formula, symmetry, case, method, remark, result
rutile-structured TiO2, -, "(111) film strained 25% of the way to the lattice of IrO2, space group C2/m, the ideal rutile cell's axes a ≤ b, single domain at 0 K and fixed strain", r2SCAN+rVV10 with PBEsol's Born charges and ε∞, this method missed its lab check; its symmetry isn't settled; undoped rutile TiO2 comes out much too soft, permittivity between fields of ±1 MV/cm (normal to the film) 266; polarization induced by 1 MV/cm (normal to the film) 23.49 μC/cm²; energy density stored at 1 MV/cm (normal to the film) 9.89 J/cm³
(0001)-oriented crystalline SiO2 (α-quartz) with 9.7 geminal surface hydroxyls per nm², -, "N atom (in C12H31N4W; bonded to H, 2 C and W; donating an H bond to O) of reacted W(NtBu)2(NMe2)2 (turned into C12H31N4W (with H from the slab, on O)), coverage 0.70 per nm²", HSE06 ΔSCF on r2SCAN+rVV10 geometries, "its lab check passed, but had no case like this; other products may be lower", "core-level N 1s binding energy (from the vacuum level of the adsorbate-free surface, calibrated to one measured line) 405.29 eV"
Ir(111)-(2×2) with 0.25 ML of O in fcc sites, -, surface Ir atom (bonded to O and 9 Ir; 1.2 Å below the surface's top heavy atom; one of 12 alike), PBEsol ΔSCF on r2SCAN+rVV10 geometries, -, "core-level Ir 4f7/2 binding energy (from the Fermi level, calibrated to one measured line) 60.71 eV; core-level Ir 4f7/2 binding-energy shift (relative to the substrate's own line) -0.10 eV"
TiN, Fm-3m, "free-standing 3.06 nm thick (111) film, 25 atomic layers, both faces Ti-terminated", DFT (r2SCAN), "magnetic here, unlike the bulk, perhaps spuriously", density of states at the Fermi level 0.419 states/(eV atom)
"amorphous Si2N2O substrate exposing 1.7 NH2, 3.4 OH and 3.4 NH sites per square nanometer", -, "reaction N-H* + Ge2H6 → N-GeH2(GeH3)* + H2, 1.18 nm² cell", r2SCAN+rVV10, one patch of a glass that a learned potential made; the slab has a lower form, H-H distance at the transition state (a bond that the reaction forms) 1.94 Å; Ge-N distance at the transition state (a bond that the reaction forms) 2.01 Å; N-H distance at the transition state (a bond that the reaction breaks) 1.03 Å; Ge-H distance at the transition state (a bond that the reaction breaks) 2.24 Å; lower bound on the transition state's imaginary frequency 219 cm-1
gaseous Pb(NMe2), -, -, PBE0-D3(BJ), -, dipole moment 0.09 D; HOMO energy -4.31 eV; calculated HOMO-LUMO gap 2.23 eV; zero-point energy 212.0 kJ/mol; standard entropy at 298 K 334 J/(mol K); harmonic wavenumber of the strongest infrared band 2966 cm-1
gas-phase ligand exchange between Ta(CH3)3Cl2 and AlH3 to form TaH(CH3)2Cl2 and AlH2(CH3), -, -, ωB97X-D3(BJ), -, Ta-C distance (reacting bond in the first reactant) 2.14 Å; Ta-C Mayer bond order (reacting bond in the first reactant) 1.10; Hirshfeld charge on the Ta in the first reactant 0.68 e; Al-H distance (reacting bond in the second reactant) 1.59 Å; Al-H Mayer bond order (reacting bond in the second reactant) 0.95; Hirshfeld charge on the Al in the second reactant 0.49 e
β-trisilicon tetranitride, -, "N_i defect, charge -2, spin 1/2, about C1 symmetry, nucleus: Si with 5 N at 1.75 to 1.89 Å, 1.83 Å from the atom with the most spin", DD-PBE0 on HSE06 geometries, this charge is never the stable one; the isotropic part lacks core polarization, isotropic ²⁹Si hyperfine coupling a 11.6 MHz; axial ²⁹Si hyperfine coupling b (A∥ = a + 2b) -2.66 MHz
cubic LiIrAl2, "Fm-3m, no. 225", -, r2SCAN+SOC + Boltzmann transport, the same calculation in r2SCAN missed its lab check, phonon-limited resistivity at 295 K 11.1 μΩ cm; phonon-limited resistivity at 373 K 14.5 μΩ cm; phonon-limited resistivity at 673 K 27.0 μΩ cm
bare Mo(110), -, "tetrakis(dimethylamido)molybdenum adsorbed on a full inhibitor layer of acetylacetone (enol) (bound by Hacac → C5H7O2* + ½ H2; 3.3 per nm²), less one molecule per cell,, 1.54 nm² cell, gas at 10 Pa", transition-state theory on r2SCAN+rVV10, not checked against measurements; with estimated vibrations, "log10 of the equilibrium fractional coverage by the intact molecule, ignoring reactions (250 °C) -6.7"
amorphous In-Ga-Zn oxide (In:Ga:Zn = 2:1:1), -, "O atom (bonded to 1 In and 2 Ga; 2.91 Å from the defect) at interstitial H (charge -1; as a hydroxyl; nearest metals In at 2.8 Å, In at 2.8 Å, In at 2.9 Å, In at 3.0 Å and In at 3.1 Å)", DFT (r2SCAN), "such values missed their lab check; a learned potential made the glass; it may ionize in a larger cell; metals trap two of the electrons, and in HSE06 such forms are almost never as stable as charge +1; includes a lasting rearrangement of the glass", quadrupole coupling C_Q of ¹⁷O 4.92 MHz; field-gradient asymmetry η 0.40
amorphous InGaZnO_x (In/Ga/Zn molar ratio 5/1/3), -, "In atom (bonded to 6 O; 2.60 Å from the defect) at interstitial H (charge +1; as a hydroxyl; nearest metals In at 2.3 Å, In at 2.5 Å, In at 2.6 Å, Ga at 2.6 Å and In at 3.2 Å)", DFT (r2SCAN), "such values missed their lab check, which had only other elements; a learned potential made the glass; the sign means little, as η is near 1", quadrupole coupling C_Q of ¹¹⁵In 108 MHz; field-gradient asymmetry η 0.98
B4 ZnO with 2.08% Se occupancy of the anion site, -, "stress-free, Zn48O47Se cell", r2SCAN+rVV10, -, density 5.787 g/cm³; effective polar phonon frequency (perpendicular to c) 399 cm-1; effective polar phonon frequency (along c) 377 cm-1
Pca2_1 HfO2 (101) slab in vacuum (8 cation layers), -, "polar axis c, with 1 × (OH⁻ added on the positive face and H⁺ added on the negative face) per 36 Å² cell", r2SCAN+rVV10, not checked against measurements, polar displacement in the film's middle as a share of the bulk's (along the bulk's direction) 110 %; polar displacement of the cations relative to the anions in the film's middle (in-plane magnitude) 0.217 Å; polar displacement of the cations relative to the anions in the film's middle (toward the positive face) 0.231 Å
N(CH3)2 adsorbate layer on the Si termination of C49-TiSi2(021) (axis convention a < c < b), -, 1.36 nm² cell, RPBE//rev-vdW-DF2, not checked against measurements, "mean formation energy per adsorbate (0.7 per nm², against CH4(g), NH3(g) and H2(g)) 1.90 eV; mean formation energy per adsorbate (1.5 per nm², against CH4(g), NH3(g) and H2(g)) 1.95 eV; mean formation energy per adsorbate (2.2 per nm², against CH4(g), NH3(g) and H2(g)) 2.05 eV; mean formation energy per adsorbate (2.9 per nm², against CH4(g), NH3(g) and H2(g)) 2.14 eV; mean formation energy per adsorbate (3.7 per nm², against CH4(g), NH3(g) and H2(g)) 2.28 eV; mean formation energy per adsorbate (4.4 per nm², against CH4(g), NH3(g) and H2(g)) 2.43 eV"
polar orthorhombic (Pca21) ZrO2 with Ba on 3.12% of the cation sites and compensating vacancies on 1.56% of the O sites, -, "(001) film at +2% biaxial strain, one quasi-random Zr31BaO63 cell", r2SCAN+rVV10, -, density 5.857 g/cm³; effective polar phonon frequency 278 cm-1